First-principles data

formula & system & method & remark & Zn 1s binding energy shift without final-state effects, relative to the Zn average in the defect-free film [eV] & initial-state zinc 1s core-electron binding energy minus that of the same atom without the defect [eV] \\
\hline
amorphous InGaZnO$_4$ & Zn atom (bonded to 4 O; 2.63 Å from the defect) at an O vacancy (charge +2; the missing O was bonded to 1 Ga and 3 Zn; nearest metals Zn at 2.1 Å, Zn at 2.6 Å, Zn at 2.7 Å, Ga at 2.9 Å and In at 3.5 Å) & r2SCAN & not checked against measurements; a learned potential made the glass; without the cell's charged background, about 0.2 eV higher per unit of positive charge; with the core hole its sign may differ & 0.63 & 0.49 \\